First-principles data

formula & symmetry & system & functional & remark & result \\
\hline
tetragonal Hf$_{4}$ZrC$_{5}$ & I4/mmm & neutral hafnium vacancy (site 2 of 2), 50-atom supercell, referenced to the pure elements & HSE06 hybrid DFT & doubtful: it includes the strain energy of another functional's geometry & ΔE$_{f}$ 10.70 eV \\
rhombohedral Rh$_{3}$Co$_{4}$ & R$\bar{3}$m & (11$\bar{2}$0) surface plane, d$_{slab}$ = 3.9 Å & GGA-PBEsol & - & electron work function 4.42 eV \\
HfZrS2Te2 & - & Sb substituting for Te in a sheet, 12.5% Sb & r2SCAN+rVV10 & doubtful & net spin magnetisation per cell 0.333 μ_B; maximum site-projected spin moment 0.059 μ_B \\
hexagonal CrRu$_{3}$ & P$\bar{6}$m2 & (11$\bar{2}$0) surface plane, d$_{slab}$ = 8.0 Å & vdW-DF-cx & - & density of electronic states g(E) within roughly 0.2 eV on either side of the Fermi level 1.177 states/eV per atom \\